According to harmonic transition-state theory on r2SCAN+rVV10//rev-vdW-DF2, MoO₂Cl₂(a) → MoO₂Cl(a) + Cl(a) on the Mo(110) surface with a preadsorbed hydrogen density of 5.3 atoms/nm² (1.12 nm² cell) (remark: the same calculation in rev-vdW-DF2 missed its lab check on clean surfaces' barriers; it may split as it lands; may be too fast, as any rise to the separated fragments isn't counted) has a 200 °C forward rate constant, log10(k/s⁻¹) of 8.3, a 300 °C forward rate constant, log10(k/s⁻¹) of 9.1 and a 400 °C forward rate constant, log10(k/s⁻¹) of 9.7.
According to DFT (r2SCAN), a metal with a share of the trapped electrons at interstitial H (charge -1; with two electrons trapped on metals) in amorphous mixed oxide of indium, gallium and zinc in the atomic proportions 3:1:2 (remark: such values missed their lab check, which had only other elements; a learned potential made the glass; most sites may ionize in a larger cell; some sites aren't minima in HSE06; some sites include a lasting rearrangement of the glass; most sites are probably less stable than at charge +1) has an average absolute ¹¹⁵In quadrupole coupling constant C_Q for the 6 sites where In is bonded to 5 O of 156 MHz.
At the HSE06 on r2SCAN geometries level, an O atom (neighbours In at 2.10 Å (which has 5 O), Zn at 2.11 Å (4 O), In at 2.17 Å (6 O), In at 2.25 Å (5 O); 2.44 Å from the defect) at an O vacancy holding two H (charge +1; as two H on metals; the missing O was bonded to 2 In and 1 Zn; nearest metals Zn at 1.8 Å, In at 2.1 Å, In at 2.2 Å, In at 3.2 Å and In at 3.4 Å) in amorphous ternary oxide containing indium and zinc in a mole ratio of 1 to 1 (remark: a learned potential made the glass; the structure isn't a minimum in HSE06; this form is never the stable one in HSE06) shows a ¹⁷O isotropic hyperfine coupling constant of -17.4 MHz, a principal ¹⁷O hyperfine coupling constant of smallest magnitude of -1.3 MHz, a ¹⁷O HFC tensor principal value of intermediate magnitude of -1.5 MHz and a ¹⁷O hyperfine tensor eigenvalue of greatest magnitude of -49.3 MHz.
At the CCSD(T)//ωB97X-D3(BJ) level, the gas-phase dissociative ionization e⁻ + GaMe(OH) → GaMe + OH⁺ + 2 e⁻ (remark: not checked against measurements) shows a minimum energy thermochemically required for the reaction at 0 K of 15.83 eV.
At the r2SCAN on r2SCAN+rVV10 geometries level, a Cl atom (bonded to Mo, and to Zn of the surface) of intact adsorbed MoO2Cl2 on bare a-InGaZnO₄ surface (coverage 0.86 per nm²) (remark: one small patch, and a learned potential made the glass; partly dissociated, with a bond stretched by over 18%; at best metastable, as a reacted form is lower) shows a net Bader charge of the chlorine atom in the ground state of -0.54 e, a QTAIM charge of Cl in the presence of the core hole, including the hole's charge of 0.08 e and an adsorbate Bader electron gain in the core-hole state (overstates charge transfer) of 0.30.
At the r2SCAN+rVV10 with HSE06 band edges level, Sb on In's site in In3AlAs4 in P-43m (an ordered alloy) (remark: spin-orbit coupling matters here, and is left out) shows a double donor level (2+/+) above E_v of 0.61 eV, a double donor level (2+/+) below E_c of 0.43 eV, a donor level (+/0) above E_v of 1.00 eV and a donor level (+/0) below E_c of 0.04 eV.
At the PBE0-D3(BJ)//ωB97X-D3(BJ) level, the gas-phase dissociative electron attachment e⁻ + Ga(C5Me5)Me → Ga(C5Me5) + CH3⁻ (remark: not checked against measurements) shows a minimum energy thermochemically required for the reaction at 0 K of 0.49 eV.
According to ωB97M-V/SMD//B3LYP-D4, the first intermediate in the aqueous cleavage of the Si-O bond of SiF3-OSi(OH)F2 (a cluster model of SiO2) by HF2⁻ (3 further explicit waters, etchant at 1 mol/L, associative path; at this point: adduct) has a Wiberg bond index of the Si–O bond to the leaving group of 0.65, an IAO partial charge of the central Si of 2.06 e and an IAO atomic charge on the departing O atom of -1.03 e.
At the r2SCAN-D4//ωB97X-D3(BJ) level, the gas-phase dissociative ionization e⁻ + Ti(CF3)Cl3 → TiCl3 + CF3⁺ + 2 e⁻ (remark: not checked against measurements) shows a minimum energy thermochemically required for the reaction at 0 K of 11.23 eV.
According to transition-state theory on ωB97M-V//r2SCAN+rVV10, aniline adsorbed on methylated amorphous SiO₂ with 2.8 × 10¹⁴ Si-CH₃/cm² and 1.4 × 10¹⁴ OH/cm² (SiOCH model) (1.45 nm² cell) (remark: not checked against measurements; one patch of a glass that a learned potential made; the slab may have a lower form) has an Arrhenius E_des for intact molecular desorption at 250 °C of 0.87 eV, a log10 of the first-order rate constant for molecular desorption in s⁻¹ at 150 °C of 7.2, a log10 of the first-order rate constant for molecular desorption in s⁻¹ at 250 °C of 9.2, a log10 of the first-order rate constant for molecular desorption in s⁻¹ at 350 °C of 10.5 and a log10 of the first-order rate constant for molecular desorption in s⁻¹ at 450 °C of 11.5.
At the r2SCAN+rVV10 level, a freestanding Hf₀.₅Zr₀.₅O₂ membrane with (001) faces and 6 cation layers, derived from the tetragonal P42/nmc polymorph (indexed on a 3.6 × 3.6 × 5.2 Å cell, Hf and Zr in alternate planes, with 2 H2O taken up on each face per 26 Å² cell) (remark: not checked against measurements; it may have no barrier to the lower form; sensitive to the arrangement of H; only metastable) shows an abs(E_vac(top face) − E_vac(bottom face)) of 0.00 eV and an ionisation potential shift relative to the clean slab (measured from the bulk valence band maximum, averaged over the two faces) of -1.62 eV.
According to RPBE//rev-vdW-DF2, the reaction Zn(dmap)* → Zn* + dmap* on Ni(111) (dmap: 1-dimethylamino-2-propoxide) (remark: this method puts whole depositions too far uphill) has a Δ_rE for separately adsorbed species of 0.23 eV.
At the binary-encounter-Bethe (BEB) theory on Hartree-Fock orbitals with an ωB97M-V threshold level, gaseous TiCpCl (name: chloro(cyclopentadienyl)titanium) (remark: not checked against measurements; Hartree-Fock's electronic state may differ from DFT's) shows a Maxwellian EII rate coefficient at kT_e = 2 eV of 7.5e-16 m³/s, a Maxwellian EII rate coefficient at kT_e = 3 eV of 4.8e-15 m³/s, a Maxwellian EII rate coefficient at kT_e = 5 eV of 2.7e-14 m³/s and a Maxwellian EII rate coefficient at kT_e = 10 eV of 1.3e-13 m³/s.
At the r2SCAN-D4//ωB97X-D3(BJ) level, the YH(OH) + H⁻ channel of DEA to gaseous YH₂(OH) (remark: not checked against measurements) shows a minimum energy thermochemically required for the reaction at 0 K of 2.20 eV.
According to rev-vdW-DF2, the reaction Ru(cymene)* → Ru(cyclo[C(C(CH3)2)CHCHC(CH3)CHCH])* + H* on Ru(10-11) (cymene: p-cymene) (remark: this method puts whole depositions too far uphill) has a Δ_rE for separately adsorbed species of -0.70 eV.
At the LAK + Boltzmann transport with a constant mean free path level, ZrRhSn in P6̄2m, no. 189 (r2SCAN structure) (remark: not checked against measurements) shows an orbital magnetoresistance with the field perpendicular to the current (three-axis average, field × mean free path = 100 T nm) of 0.81 %, an orbital magnetoresistance with the field perpendicular to the current (three-axis average, field × mean free path = 1000 T nm) of 31 %, a longitudinal orbital magnetoresistance Δρ/ρ at Bℓ = 100 T nm, averaged over three axes of 0.48 % and a longitudinal orbital magnetoresistance Δρ/ρ at Bℓ = 1000 T nm, averaged over three axes of 12 %.
At the r2SCAN+rVV10 level, polar orthorhombic (Pca21) HfO2 with Lu on 3.12% of the cation sites and Ta on 3.12% of the cation sites (stress-free, one quasi-random Hf30LuTaO64 cell) (remark: not checked against measurements) shows a B_VRH of 226 GPa and a Hill shear modulus, G_H of 120 GPa.
According to hybrid DFT (HSE06), interstitial H near the a-Al₂O₃/a-In₃GaZn₂O₈ interface (3.2 Å into the amorphous Al2O3 from interface 1, bonded to 1 O at charge +1, bonded to 2 Al + 1 Zn at charge -1) (remark: one site in one model; its depth differs with its charge) has a net spin moment, q = -1 of 0.00 μ_B, a nearest-neighbor distance of the H atom, to Al, charge state -1 of 1.676 Å and an IAO charge of the H atom, charge state -1 of -0.32 e.
At the RPBE level, P substituting for Co at the coincidence interface of Si-terminated CoSi2(111) with Si-terminated 3C-SiC(111) (one solute atom per 1.10 nm², matched at 9:13 surface cells, rotated by 13.9°, SiC strained by 1.5% and 1.5%) (remark: not checked against measurements; an idealized interface, with no sites tried inside the SiC) shows a solute segregation energy to the energetically preferred site from a substitutional site in bulk CoSi₂ (negative if bound) of -0.29 eV.
At the scalar-relativistic Hartree-Fock level, an isolated pair of neutral H and As atoms (lowest electronic state found, relative to the separate atoms) (remark: not checked against measurements) shows a potential energy of interaction with the atoms 0.25 Å apart of 431.2 eV, a potential energy of interaction with the atoms 0.3 Å apart of 281.4 eV, a potential energy of interaction with the atoms 0.35 Å apart of 193.5 eV, a potential energy of interaction with the atoms 0.4 Å apart of 139.2 eV, a potential energy of interaction with the atoms 0.45 Å apart of 103.6 eV and a potential energy of interaction with the atoms 0.5 Å apart of 78.90 eV.
According to ωB97M-V//ωB97X-D3(BJ), gaseous BMe2(NHtBu) (name: (tert-butylamino)dimethylborane) has a vertical ionisation energy (VIE) of 9.28 eV.
According to r2SCAN + Landauer transport, manganese impurity at the Σ5 (210)[001] symmetric tilt boundary in fcc iridium (substituting for Ir, 6.05 solute atoms per nm²) (remark: this method missed its lab check on pure metals' clean boundaries; what a magnetic solute adds depends strongly on the functional; may not be converged) has a RA_doped − RA_clean of 0.348 fΩ m², a RA of 0.803 fΩ m², a mean electron reflectivity of 62.2 % and an area-normalised Landauer conductance, G/A of 0.7749 ×10¹⁵ S/m².
According to rev-vdW-DF2//r2SCAN+rVV10, Mo(CO)6 adsorbed on bare Si(100), with buckled dimers (p(2×2)) (coverage 0.85 per nm², intact) (remark: the same calculation in r2SCAN+rVV10 missed its lab check; at best metastable, as a reacted form is lower in r2SCAN+rVV10) has an adsorption energy, negative when adsorption is favourable of -0.50 eV.
At the r2SCAN+rVV10 level, Pd adatom on a freestanding h-BN monolayer (remark: the conduction band edge is a weakly bound state; such values missed their lab check) shows a donor level (+/0) below E_c of 5.29 eV and an acceptor level (0/-) below E_c of 0.82 eV.